| Formula | Symmetry | System | Theory | Result |
|---|---|---|---|---|
| HgCrF₆ | R3̄, No. 148 | - | PET-OMat-S (machine-learned potential) | lowest zone-centre optic mode frequency (negative when imaginary) 69.57 cm-1 |
| KCaBiI₆ | P312, No. 149 | biaxially strained by -0.8% in the (0001) plane | r²SCAN+D3(BJ)-ATM | average electronic part of the relative permittivity 3.857; directionally averaged long-wavelength refractive index 1.964; Δn (ne − no) -0.135 |
| ordered Ta₀.₅Nb₀.₅W₄Mo | P1̄, No. 2 | - | DFT-PBEsol | E_form -0.07 eV per atom |
| NiSiGe | F4̄3m, No. 216 | - | PBEsol+DMFT | maximum long-time d-shell magnetic moment in the paramagnetic phase 0.034 μ_B; max. d-shell μ_inst 0.985 μ_B; m*/m_band 1.083 |